Computed values

* ordered CsK0.5Rb0.5TeSe2 (Cm, no. 8): DFT-LDA hole mass (harmonic mean over directions) 1.362 m_e
* Zr2PdS4 (I4_1/amd, no. 141): GGA-PBEsol lattice constant a 7.391 Å, lattice constant c 10.36 Å
* ScPdP (10-10) (P-62m, no. 189), 5.7 Å thick film: HSE density of states within about 0.2 eV of the Fermi level 0.319 states/eV per atom
* SrCu4Ga4 (101) (I4/m, no. 87), 7.9 Å thick film: GGA-PBEsol surface energy 1.11 J/m²
* SnSTe (I4_1md, no. 109), Te-site Se (Se(Te)), 1-in-8 replacement: GGA-PBEsol density of states within about 0.4 eV of the Fermi level 0.349 states/eV per atom
* RuSn5Pb3 (P-62m, no. 189): r²SCAN density 9.154 g/cm³, mean distance to the nearest neighbour 2.936 Å, lattice constant a 8.004 Å, lattice constant c 4.304 Å, mean distance from Sn to its nearest neighbour 2.964 Å, mean distance from Pb to its nearest neighbour 2.925 Å
* TiTaW (11-20) (P3m1, no. 156), 6.8 Å thick film: r²SCAN+D3(BJ) work function 4.75 eV
* MnNi3Se6 (R-3, no. 148): GGA-PBEsol calculated band gap 0.00 eV